## NiAuSn₂Bi₄ (No. 156)
r2SCAN+rVV10 results
formation energy per atom: -0.06 eV/atom

## Li6Ni2CuN3 (P-31m)
r²SCAN results
formation energy per atom: -0.38 eV/atom

## TaCO₄ (No. 65)
r2SCAN+rVV10 results
formation energy per atom: -2.26 eV/atom

## SrAg₂F₄ (No. 139)
r²SCAN results
formation energy per atom: -2.45 eV/atom

## FePO₄ (No. 61)
r2SCAN+U results
formation energy per atom: -2.17 eV/atom
experiment: FePO4 (phase not stated): formation enthalpy = -1297.5 kJ/mol (298 K)

## CrCoAl₂ (No. 123)
PBEsol results
formation energy per atom: -0.28 eV/atom

## FeTa₃N₆ (No. 2)
r²SCAN results
formation energy per atom: -1.00 eV/atom

## MgCoSb2 (P-3m1)
r2SCAN+rVV10 results
formation energy per atom: -0.20 eV/atom